Simulation summary

| Crystal | Symmetry | Case | Theory | Remark | Result | experiment |
|---|---|---|---|---|---|---|
| L10 iron palladium | - | under 10 GPa | PET-OMat-S (machine-learned potential) | - | lowest zone-center optical phonon frequency (negative if imaginary) 204.5 1/cm | - |
| VZrRuN3 | P-6 | - | DFT-PBEsol | - | calculated density 7.559 g cm⁻³; avg. NN distance r$_{NN}$ 2.060 Å; lattice constant a 5.094 Å; unit-cell edge length c 2.788 Å; mean distance between the vanadium site and the 6 closest atoms 2.038 Å | - |
| cubic AuZn$_3$ | Pm$\bar{3}$m, No. 221 | - | rSCAN | - | average band velocity magnitude at E$_F$ 12.99 10⁵ m/s | - |
| trigonal ordered Cd$_{0.5}$Zn$_{0.5}$Se$_{0.5}$Te$_{0.5}$ | P3m1, No. 156 | uniaxially strained by -1.5% along [1$\bar{1}$00] | DFT-PBE | without LO-TO splitting | top zone-centre optical mode 194 1/cm | - |
| CsCl-type FeCo | - | - | DFT (LDA) | - | DOS within ~0.2 eV of E$_F$ 0.827 states/eV per atom; average band velocity magnitude at E$_F$ 3.466 10⁵ m/s; spin polarisation of the electronic states near the Fermi level -61.26 %; largest atomic spin magnetic moment 2.712 Bohr magnetons | ordered moment = 2.9 μB (for Fe) |
| cubic potassium cadmium fluoride | - | - | HSE06@PBE | - | calculated minimum direct band gap 7.050 eV | - |
| monoclinic ordered Mg$_{0.25}$Zn$_{0.75}$O | Pc, No. 7 | - | r2SCAN+rVV10 | doubtful: it includes the strain energy of another functional's geometry | total energy with respect to the Cc-ordered phase -0.331 meV per atom | - |
| monoclinic In$_4$GaNSb$_4$ | Cm, No. 8 | - | DFT (r2SCAN) | - | mean distance between the nitrogen site and the 4 closest atoms 2.237 Å | - |
| rhombohedral GdGa$_2$AlO$_6$ | R3, No. 146 | - | DFT-PBEsol | - | ΔH$_f$ -2.61 eV/atom | - |
| VMoSe$_3$Te | - | atomically thin sheet | DFT-PBEsol | - | avg. NN distance r$_{NN}$ 2.506 Å; thickness t measured between outermost atomic centres 3.520 Å; lattice constant a 3.321 Å; lattice constant b 5.723 Å; mean distance between the vanadium site and the 6 closest atoms 2.504 Å | - |
| cubic LiCuAl$_2$ | Fm$\bar{3}$m, No. 225 | in the LiPdAl$_2$ lattice | DFT (LDA) | - | DOS within ~0.2 eV of E$_F$ 0.231 states/eV per atom; average band velocity magnitude at E$_F$ 8.994 10⁵ m/s | - |
| trigonal ordered In$_{0.25}$Ga$_{0.125}$Al$_{0.625}$N | P3m1, No. 156 | - | DFT-PBE | - | calculated VBM–CBM gap 0.92 eV | - |
| monoclinic WTa$_3$N$_4$ | P2/m, No. 10 | in the WMo$_3$N$_4$ lattice | rSCAN | - | DOS within ~0.2 eV of E$_F$ 0.326 states/eV per atom | - |
| tetragonal IrCu | P4/mmm, No. 123 | - | DFT-PBEsol | - | mean atomic volume 12.9 Å³ per atom | - |
| orthorhombic SnPb$_3$Se$_4$ | Cmmm, No. 65 | - | DFT-PBE | - | lattice constant a 8.727 Å; lattice constant b 12.34 Å; unit-cell edge length c 4.360 Å; calculated density 7.473 g cm⁻³; avg. NN distance r$_{NN}$ 3.067 Å; shortest Se nearest-neighbour distance 3.050 Å | - |
| Fe2PtNi9 | Cmmm | +0.8% uniaxial strain along [100] | PET-OMat-S (machine-learned potential) | - | mean atomic volume 11.4 Å³ per atom | - |
| monoclinic GeSi$_2$O$_6$ | C2, No. 5 | - | rigid-ion Morse (force field) | - | mean atomic volume 13.7 Å³ per atom | - |
| tetragonal PtPd | I4$_1$/amd, No. 141 | - | EAM (force field) | - | mean atomic volume 14.7 Å³ per atom | - |
| GaB5N4As2 | P3m1 | - | rev-vdW-DF2 | - | lattice constant a 2.577 Å; unit-cell edge length c 23.88 Å; calculated density 3.985 g cm⁻³; avg. NN distance r$_{NN}$ 1.754 Å; shortest As nearest-neighbour distance 2.245 Å; longest As bond length in the first coordination shell 2.577 Å | - |
| trigonal Y$_2$AlN$_3$ | P$\bar{3}$m1, No. 164 | under 10 GPa | PET-OMat-S (machine-learned potential) | - | G$_{VRH}$ 104.4 GPa; Young's modulus (Voigt–Reuss–Hill average) 268.1 GPa; elastic stiffness constant C$_{11}$ 340.2 GPa; elastic stiffness constant C$_{12}$ 153.2 GPa; elastic stiffness constant C$_{13}$ 122.4 GPa; elastic stiffness constant C$_{33}$ 386.9 GPa | - |
| monoclinic NaOH | P21/m | - | SevenNet-0 (machine-learned potential) | - | G$_{VRH}$ 12.01 GPa; Young's modulus (Voigt–Reuss–Hill average) 30.30 GPa; VRH Poisson's ratio 0.261; polycrystalline longitudinal sound velocity 4.349 km/s; transverse elastic wave velocity in the polycrystal 2.473 km/s; Debye characteristic temperature from elastic data 365.1 K | - |
| NiAs-type titanium monosulfide | - | (0001) biaxial strain, ε = +0.75% | DFT-PBE | - | lowest zone-center optical phonon frequency (negative if imaginary) 238.2 1/cm | - |
| InAl3O6 | R3 | - | DFT (r2SCAN) | - | mean atomic volume 9.4 Å³ per atom | - |
| 3R-molybdenum diselenide | - | - | LDA (VWN) | - | calculated minimum direct band gap 1.538 eV | MoSe2 (2H, P63/mmc): smallest direct gap = 1.69 eV (single crystal, 77 K, A exciton series limit, E perpendicular to c, exciton absorption series) |